Computed values

1. MgZnO2 (#26), Mo interstitial defect, chemically ordered alloy: DFT-r2SCAN (remark: this charge state isn't settled) minimum Mo–O interatomic distance in charge state +5 1.75 Å, minimum Mo–O interatomic distance in charge state +3 1.80 Å, minimum Mo–O interatomic distance in charge state +2 1.92 Å